SevenNet-0 (machine-learned potential) predicts that the (101) face of Ti4NbGa3 [I4/mcm] (thickness t = 6.7 Å) has a specific surface energy of 1.7 J/m2.
DFT (r2SCAN) predicts that the (10-10) face of CrIr2 [P-62m] (thickness t = 18.5 Å) (remark: doubtful: it includes the strain energy of another functional's geometry) has a specific surface energy of 2.2 J/m2.